DFT results

Formula & Theory & Remark & Transition-state energy relative to the adsorbed reactant [eV] \\
\hline
*CH$_3$C(CH$_2$)C(CH$_2$)(CH$_3$)O → *CH$_3$C(CH$_2$)(O)C(CH$_2$)CH$_2$ + *H over Ru(10-11) & rev-vdW-DF2 & this method missed its lab check & 0.36 \\
the reaction CH3C(C)NCHCHN* → CH3CC* + NCHCHN* on Al/Ni-terminated NiAl(110) & optB88-vdW//rev-vdW-DF2 & the same calculation in rev-vdW-DF2 missed its lab check & 1.00 \\